First-principles data

We ran revPBE on P on the Si site (P_{Si}) (next to 3 C) in CSi3 (R3m) (on 1 of 21 sublattice sites) (remark: doubtful: it includes the strain energy of another functional's geometry) and found that its energy of substitution is 1.1 eV. When Co on the Al site (Co_{Al}) in orthorhombic CsAlH4 (on 1 of 4 sublattice sites) is calculated with AM05 (remark: doubtful: it includes the strain energy of another functional's geometry), the energy of substitution is 0.1 eV. When Y on the Zr site (Y_{Zr}) in ordered Zr0.5Ti0.5C (R-3m) (on 1 of 7 sublattice sites) is calculated with PET-MAD-S 1.6 (machine-learned potential), the energy of substitution is 2.1 eV. We ran DFT-PBEsol on P substituting for O in ZnO (P42/mnm) (1 in 16) and found that its energy of substitution is 4.8 eV. We ran DFT-r2SCAN on Se on the P site (Se_{P}) in Na4HgP2 (R-3m) (on 1 of 8 sublattice sites) and found that its energy of substitution is -0.6 eV. We ran DFT-PBE on Mg on the Al site (Mg_{Al}) (next to 3 As and 1 P) in ordered AlP0.5As0.5 (R3m) (on 1 of 14 sublattice sites) (remark: doubtful: it includes the strain energy of another functional's geometry) and found that its energy of substitution is 1.1 eV. We ran DFT (LDA) on P on the O site (P_{O}) (6-fold site) in tetragonal SrHfO3 (I4/mcm) (on 1 of 18 sublattice sites) (remark: doubtful: it includes the strain energy of another functional's geometry) and found that its energy of substitution is 8.4 eV. We ran DFT-PBEsol on N on the O site (N_{O}) (site 1 of 2) in Mg2SiO4 (P-3m1) (on 1 of 24 sublattice sites) and found that its energy of substitution is 5.8 eV.